First-principles data

At the SCAN+rVV10 level, Cl incorporated on the Se sublattice (3-fold site) in laitakarite (Bi4Se3) (1 of 12 replaced) shows an energy of substitution of -0.19 eV.
At the rev-vdW-DF2 level, Ta incorporated on the Nb sublattice (6-fold site) in NbSeO5 (No. 1) (1 of 4 replaced) (remark: doubtful: it includes the strain energy of another functional's geometry) shows an energy of substitution of -1.12 eV.
At the vdW-DF3-opt1 level, Au incorporated on the Si sublattice in Nb3Si2 (No. 127) (1 of 12 replaced) shows an energy of substitution of 1.17 eV.
At the r2SCAN level, In incorporated on the Bi sublattice in Zr2BiAs (No. 194) (1 of 8 replaced) shows an energy of substitution of 1.17 eV.